Pnma antimony selenide (100)/P-4m2 AlInP2 (100) [zincblende (110)]; r²SCAN+rVV10; work of separation 0.465 J/m²; shortest distance across 2.52 Å; interface dipole -0.741 eV
Fm-3m silver (100)/R-3 calcium stannate (01-12) Schottky contact, fit 2; r²SCAN+rVV10 with HSE06 band edges (remark: this method failed a lab check: a barrier's change between two metals on one substrate); electron barrier 1.47 eV; hole barrier 3.34 eV
Pnnm platinum digermanide (010)/Pnma germanium selenide (100); r²SCAN+rVV10 (remark: this method failed a lab check: work of separation); work of separation 0.827 J/m²
Fm-3m Ag(110) on R-3m RbSmS2(10-14); r²SCAN+rVV10; shortest distance across 2.54 Å; interface dipole 1.36 eV
rhombohedral MgNi16Y2(11-20) in No. 160; DFT-r2SCAN; surface energy 2.03 J/m2
I-42d CaGeN2 (001)/Pca21 cobalt sulfarsenide (010); r²SCAN+rVV10; work of separation 1.74 J/m²; shortest distance across 1.65 Å; interface dipole -1.32 eV
1L tin diselenide/tantalum diselenide interface; r²SCAN+rVV10; unrelaxed work of separation 0.258 J/m²; spacing 3.40 Å; work function of the contact 5.60 eV; change of vacuum level on adding the sheet -0.0450 eV
N-terminated ditantalum nitride (−12−11) (ε-Fe2N type) covered by molybdenum (110); r²SCAN+rVV10; work of separation 4.27 J/m²; work of adhesion (at most twice the metal's surface energy) 4.27 J/m²; contact angle 74.5 degrees; spacing 1.48 Å
Fm-3m cobalt disilicide (111)/Fm-3m copper (111), fit 2; r²SCAN+rVV10; work of separation 3.12 J/m²; shortest distance across 2.26 Å; contact potential 0.214 eV
1L tungsten diselenide/iridium (111) interface; r²SCAN+rVV10; unrelaxed work of separation 1.03 J/m²; spacing 2.53 Å; work function of the contact 5.61 eV; change of vacuum level on adding the sheet -1.16 eV
Pnma magnesium orthosilicate (101) on top of Pm-3m barium stannate (100); r²SCAN+rVV10 with HSE06 band edges; valence offset (film less substrate) -0.655 eV; conduction offset (film less substrate) 3.54 eV
Im-3m tantalum (100)/Fm-3m cesium hexachloroplumbate(IV) (100); r²SCAN+rVV10 (remark: this method failed a lab check: work of separation); work of separation 0.775 J/m²
germanium (100) contacted by ruthenium; r²SCAN with HSE06 band edges; electron barrier 0.601 eV; hole barrier 0.0516 eV; vs measured: Ru on Ge: Schottky barrier for electrons 0.38 eV (300 K, n-type, highest reported value)
Fm-3m manganese(II) oxide (100) on top of F-43m indium phosphide (110); r²SCAN+rVV10 with HSE06 band edges; valence offset (film less substrate) 0.131 eV; conduction offset (film less substrate) 1.76 eV
Pm-3m SrMg(110) on Pbcn W2C(101); r²SCAN+rVV10; work of separation 2.53 J/m²; shortest distance across 2.21 Å; contact potential -1.36 eV
P63mc zinc oxide (11-20)/Pnma barium iodide (100); r²SCAN+rVV10; work of separation 0.493 J/m²; shortest distance across 2.65 Å; interface dipole -0.331 eV
Fm-3m potassium bromide (110)/Pnma Ca3AsN (100); r²SCAN+rVV10; work of separation 0.642 J/m²; shortest distance across 3.17 Å; interface dipole -0.679 eV
Pbam calcium orthostannate (111)/R-3m copper aluminum oxide (01-12); r²SCAN+rVV10; work of separation 1.22 J/m²; shortest distance across 1.85 Å; interface dipole -1.22 eV
bilayer with W0.5Mo0.5S2 on top of magnesium thioaluminate; r²SCAN+rVV10; binding energy 14.9 meV/Å²; spacing 3.39 Å; interface dipole 0.111 eV
I-42m copper cadmium germanium selenide (001)/P42/nmc hafnium oxide (001); r²SCAN+rVV10; work of separation 0.363 J/m²; shortest distance across 2.09 Å; interface dipole 0.513 eV
C2/m zinc metavanadate (001)/Fd-3m silicon (111), fit 4; r²SCAN+rVV10; shortest distance across 1.65 Å
F-43m NbRuSb(110) on I41/amd ZrSiO4(100); r²SCAN+rVV10 with HSE06 band edges; valence offset (film less substrate) 4.35 eV; conduction offset (film less substrate) -1.15 eV
zinc selenide/In0.3125Al0.25Ga0.4375As heterostructure, coherently strained to (110)-oriented Ge; HSE06 + spin-orbit coupling; hole barrier from the first layer into the second -1.03 eV; calculated first layer's gap 2.32 eV; calculated second layer's gap 1.29 eV
Pmc21 AlInN2 (100) [wurtzite (11-20)]/R-3m RbLuO2 (0001); r²SCAN+rVV10; work of separation 0.398 J/m²; shortest distance across 3.06 Å; interface dipole 2.06 eV